Crystal	Space group	System	Theory	WF [eV]
NaAuIn2	Cmcm	(021) surface	r²SCAN+rVV10	3.56
B2 ScPt(1 1 0) surface	Pm-3m	-	r2SCAN	3.65
Ti4SnN3	P63/mmc	(0001) surface	r2SCAN	4.85
rhombohedral NaMo6Se8(11-20) surface	R-3	-	r2SCAN	5.28